Computed values

| Compound | System | Theory | Remark | Result |
|---|---|---|---|---|
| pristine W(110) compared with an amorphous Si3N4 surface carrying 4.3 NH2 and 4.3 NH groups per nm² | initial uptake of bis(cyclopentadienyl)dihydridomolybdenum after the inhibitor bis(dimethylamino)dimethylsilane (100 Pa; a layer with a one-molecule gap in each cell wherever it stays), precursor at 10 Pa | transition-state theory on optB88-vdW//r²SCAN+rVV10 (no better than guessing on published processes) | r2SCAN+rVV10 missed its lab check on sticking probabilities; first steps on ideal surfaces, not a film's selectivity; one patch of a glass that a learned potential made; the slab has a lower form; this approach missed its lab check on selectivity; uptake on W(110) may be too high | log10(R_W(110)/R_Si3N4) for uptake at 150 °C 18.5; log10(R_W(110)/R_Si3N4) for uptake at 250 °C 16.1; log10(R_W(110)/R_Si3N4) for uptake at 350 °C 14.3 |
| α-BeO | H_i, charge -1 | HSE06 | - | interatomic separation r(H-Be) for the 3 Be atoms closest to H 1.43 Å; H–Be stretching force constant for the 3 nearest Be neighbors 3.8 eV/Å²; interatomic separation r(H-O) for the 3 O atoms closest to H 2.00 Å; H–O stretching force constant for the 3 nearest O neighbors 5.0 eV/Å²; hydrogen–oxygen separation for the 4th to 6th closest neighbouring oxygen atoms 2.03 Å; bond-stretching force constant k between H and its 4th through 6th closest O atoms 5.6 eV/Å² |